Computed values

Calculations on cubic Rb2MnF6 with DFT-PBE yield a largest atomic spin magnetic moment of 2.831 μB. With hybrid DFT (HSE06), we obtain for In2GaP3 (P3m1) a calculated smallest valence-to-conduction band gap at the same k-point of 1.459 eV. Calculations on Mo2SSe3 (P-3m1) with optB88-vdW yield a calculated band-gap energy of 0.6 eV. Calculations on CdSnGe2O7 (C2) (-1.6% biaxial strain in the (001) plane) with MACE-MPA-0+D3(BJ) (machine-learned potential) yield a cell volume per atom of 13 Å³/atom.